| compound | space group | system | theory | remark | result |
|---|---|---|---|---|---|
| GeSi$_2$C$_2$Sn | Cm | - | SevenNet-0 (machine-learned potential) | doubtful: it relaxed to a cell whose proportions differ from the given one's by over 8% | elastic Debye temperature 426.3 K |
| NbVC$_2$ | R$\bar{3}$m | neutral N interstitial defect (N$_\text{i}$), calculated in a cell of 28 atoms | r²SCAN | - | density of states within about 0.4 eV of the Fermi level 0.415 states/eV per atom |
| MgBrI | - | nanosheet | GGA-PBEsol | - | ionization energy 6.18 eV |
| Cs$_5$KTe$_2$H$_2$ | I4/mmm | - | PBE+D3(BJ) | - | volume 39.2 Å³ per atom |
| CdNi$_2$O$_4$ | Fd$\bar{3}$m | - | MACE-MPA-0 (machine-learned potential) | - | volume 11.3 Å³ per atom |
| Al$_4$P$_3$As(11$\bar{2}$0) | R3m | d$_{slab}$ = 3.9 Å | GGA-PBE | - | mean distance to the nearest neighbour 2.320 Å; distance between the film's outermost nuclei 2.629 Å; shortest distance between two atoms 2.300 Å |
| NbMnB$_2$(010) | Amm2 | d$_{slab}$ = 4.8 Å | GGA-PBE | - | work function 4.23 eV |
| TaW$_3$S$_8$ | - | nanosheet | GGA-PBE | - | formation energy -0.88 eV per atom |